Calculated properties

Crystal	Space group	Functional	Hill shear modulus [GPa]	Isotropic Young's modulus in the Voigt–Reuss–Hill (VRH) scheme [GPa]	VRH Poisson's ratio	Aggregate compressional wave velocity V_P [km/s]	Isotropic aggregate V_S [km/s]	Debye temperature from elastic constants [K]
ScSn₃C₃N	Pm, no. 6	SevenNet-0 (machine-learned potential)	58.27	153.7	0.319	6.094	3.143	416.9